With PBEsol, we obtain for the band of the C-C stretch of CH3 bonded to C (the lower in wavenumber of 2 such; 3 modes per cell) at the reacting site after the step O-H* + Hf(OiPr)4 → O-Hf(OiPr)3* + iPrOH on α-cristobalite SiO2(101) with a single-silanol density of 4.9 nm⁻² (supercell cross-section 1.6 nm²) (remark: not checked against measurements; another conformer than in r2SCAN+rVV10; the product may have lower forms; rough, from few k-points) an infrared intensity (per cell, summed over both in-plane directions) of 230 km/mol.